{"compound": "gaseous Mo(CO)5(SMe2)", "system": "name: pentacarbonyl(dimethyl sulfide)molybdenum", "method": "binary-encounter-Bethe (BEB) theory on G0W0 levels//ωB97X-D3(BJ)", "remark": "not checked against measurements", "maximum total electron-impact ionization cross section [Å²]": 31.6, "peak position of the electron-impact ionization cross section [eV]": 80}
{"compound": "MoSi2", "space_group": "I4/mmm", "system": "P migration by the interstitial mechanism, on the way P takes a site of Si and pushes that atom out, in the fastest direction, along [001], under 1 bar each of PH3 and H2, as if the solution stayed dilute and no compound formed", "method": "PBEsol + harmonic transition-state theory on rescaled r2SCAN geometries and vibrations", "remark": "not checked against measurements", "log10 permeability in atoms/(m·s) at 100 °C": -66.5, "log10 permeability in atoms/(m·s) at 400 °C": -26.3, "log10 permeability in atoms/(m·s) at 800 °C": -7.5}
{"compound": "Re", "space_group": "P63/mmc", "system": "Pt migration by the vacancy mechanism, on Re's site, paired with a vacancy of Re", "method": "PBEsol on r2SCAN geometries", "remark": "the same calculation in r2SCAN missed its lab check on differences between solutes", "Ea for diffusion, equilibrium cv [eV]": 5.70, "activation energy for diffusion with a frozen-in vacancy concentration [eV]": 2.20}
{"compound": "Sn diffusion along the Cu(111)/Ti-terminated TiN(111) coincidence interface", "system": "near-coincidence 4:3 cell, rotated through 30°, TiN layer under -2.4% and -2.4% in-plane strain", "method": "RPBE", "remark": "the same calculation in r2SCAN missed its lab check; an idealized interface", "relative energy of substitutional Sn, referenced to the most stable Sn state there [eV]": 0.00, "energy of the Sn–vacancy complex on Cu sites above the most stable Sn configuration there [eV]": 0.42}
{"compound": "Si(OEt)4 adsorbed on Si(111), with one Cl on each top Si atom", "system": "coverage 0.87 per nm², intact", "method": "r2SCAN+rVV10", "min. nonbonded d(O···Cl), O in adsorbate, Cl in surface [Å]": 3.22}
{"compound": "low-cristobalite SiO2(101) (single-silanol coverage: 4.9 nm⁻²)", "system": "band of the bend of OH bonded to Si (the higher in wavenumber of 2 such; one mode per cell) at the reacting site before the step Zn-O-H* + HfCl4 → Zn-O-HfCl3* + HCl (earlier: ZnMe2 binds at O-H and loses Me as CH4, then H2O replaces the grafted group's Me with OH, releasing CH4), cell covering 1.6 square nanometres", "method": "r2SCAN+rVV10", "remark": "not checked against measurements", "integrated IR absorption intensity per cell, polarised along the surface normal [km/mol]": 17}
{"compound": "the reaction Ni(acac)2* + O* → Ni(acac)* + CH3C(O)2CHC(CH3)O* on Ni(111)", "system": "acac: acetylacetonate", "method": "r2SCAN+rVV10//rev-vdW-DF2", "remark": "this method puts whole depositions too far uphill; its magnetic state may differ from rev-vdW-DF2's", "reaction energy with each species adsorbed separately [eV]": 1.01}
{"compound": "amorphous InGaZnO4 with 6.9 OH per nm²", "system": "band of the symmetric C-H stretch of CH3 bonded to C (one mode per cell) at the reacting site before the step O-H* + O-ZnEt* → (O)2Zn* + C2H6 (earlier: ZnEt2 binds at O-H and loses Et as C2H6), 1.2 nm² cell", "method": "r2SCAN+rVV10", "remark": "not checked against measurements; one small patch, and a learned potential made the glass", "integrated IR absorption intensity per cell, polarised along the surface normal [km/mol]": 4.4}